Calculations on C₂₀H₁₆N₂O₂ in P1̄ with r²SCAN+rVV10 yield a shortest C–H distance of 1.07 Å, a shortest C–C distance of 1.20 Å, a shortest C–N distance of 1.29 Å and a shortest C–O distance of 1.36 Å.
With r2SCAN, we obtain for Hf2Nb2Au in I4/mmm a shortest Nb–Nb distance of 2.83 Å and a shortest Hf–Au distance of 2.94 Å.
Calculations on MgRh₃In₂ in P4/mmm with r2SCAN yield a shortest Mg–Rh distance of 2.73 Å and a shortest Rh–In distance of 2.73 Å.
Calculations on Fe₄O₂(O₃)(AsO₄)₃(O₂)₂ in Cmm2 with r²SCAN+U yield a shortest O–O distance of 1.20 Å, a shortest As–O distance of 1.67 Å and a shortest Fe–O distance of 1.85 Å.